First-principles data

Formula	Symmetry	Method	E(VB) − E(VB−1) [eV]
TlBiCdCl6	P-31c, trigonal	r2SCAN+rVV10	0.22